[TM] IrPt, (001)-oriented film, about 8 Å thick: average DOS within approximately ±0.2 eV of the Fermi level = 1.264 states/eV per atom
[PBEsol] Y2MnAsO8 (space group I-4m2), (100) surface, 10.6 Å film: largest on-site spin moment = 1.430 Bohr magnetons
[SevenNet-l3i5 (machine-learned potential)] Mg5Ga2 (space group C2/c), Cd substituting for Ga, 1 in 8: substitution energy E_sub = 0.23 eV
[HSE06] HfTiNi2 (space group P21/m), (010) surface, 9.9 Å film: vacuum work function = 4.05 eV
[HSE06] Mg2Ga (space group R32): computed bandgap energy = 0.00 eV
[BEEF-vdW] FeBi2F8 (space group C2/m): total magnetic moment per atom = 0.36 μB/atom
[rMS-RPBEl] (0 1 0) arsenopyrite-type IrN2 surface, 7.3 Å film: vacuum work function = 4.73 eV
[PBEsol] AgC2N2H4S (space group P-1): lattice constant a = 6.004 Å, b = 6.282 Å, c = 7.069 Å
[EAM (force field)] Zr6AuAg (space group I4/mmm): lowest optical-branch frequency at the BZ center (negative for an imaginary mode) = 71.85 cm^-1
[r2SCAN] V4InC2Sb (space group P-6m2), point defect Ta_{V} (site 2 of 2), 1 in 16: substitution energy E_sub = -0.03 eV
[r2SCAN] TiTa2Ge6, (001) film, about 14 Å thick ({0001} on the underlying hexagonal axes): vacuum work function = 4.31 eV
[HSE03] BSe, sheet: computed width of the largest electronic gap close to E_F = 3.333 eV, computed E_LUMO − E_HOMO = 3.333 eV